Simulation summary

formula, symmetry, theory, result
BaGeO3, "C2/c, no. 15", DFT (r2SCAN), V_zz at the Ge nucleus -12.5 ×10²¹ V/m²; η_Q(Ge) 0.74; Ge NQCC (absolute value) 59.1 MHz; highest-frequency Ge NQR line 9.40 MHz
CeNi, Cmcm, DFT (r2SCAN), V_zz at the Ni nucleus 5.27 ×10²¹ V/m²; η_Q(Ni) 0.62; Ni NQCC (absolute value) 20.6 MHz; highest-frequency Ni NQR line 11.0 MHz
PdCoSr2O5, "Cmc21, no. 36", r2SCAN+U, V_zz at the Co nucleus -3.63 ×10²¹ V/m²; η_Q(Co) 0.96; Co NQCC (absolute value) 36.9 MHz; highest-frequency Co NQR line 7.13 MHz
Na3MoO4(IO3), P-1, DFT (r2SCAN), V_zz at the Mo nucleus 1.89 ×10²¹ V/m²; η_Q(Mo) 0.50; Mo NQCC (absolute value) 1.01 MHz; highest-frequency Mo NQR line 0.289 MHz; V_zz at the I nucleus -56.0 ×10²¹ V/m²; η_Q(I) 0.07
NH4InCl4, I41/a, r2SCAN+rVV10, V_zz at the N nucleus 0.07 ×10²¹ V/m²; η_Q(N) 0.00; N NQCC (absolute value) 0.035 MHz; highest-frequency N NQR line 0.026 MHz; V_zz at the H nucleus 3.05 ×10²¹ V/m²; η_Q(H) 0.01
Ru2ZrSc2, "Cmmm, no. 65", DFT (r2SCAN), V_zz at the Sc nucleus 1.30 ×10²¹ V/m²; η_Q(Sc) 0.42; Sc NQCC (absolute value) 6.89 MHz; highest-frequency Sc NQR line 1.45 MHz; V_zz at the Zr nucleus -2.91 ×10²¹ V/m²; η_Q(Zr) 0.14
FeCo6Ni5, Immm, DFT (r2SCAN), V_zz at the Fe nucleus -2.46 ×10²¹ V/m²; η_Q(Fe) 0.56
V3MoRu2, P4/mmm, DFT (r2SCAN), V_zz at the Mo nucleus 6.58 ×10²¹ V/m²; η_Q(Mo) 0.00; Mo NQCC (absolute value) 3.50 MHz; highest-frequency Mo NQR line 1.05 MHz; V_zz at the Ru nucleus -2.86 ×10²¹ V/m²; η_Q(Ru) 0.00